La₂Au₄Ge₃Sb (space group P4̄m2) by r²SCAN -> volume 22 Å³/atom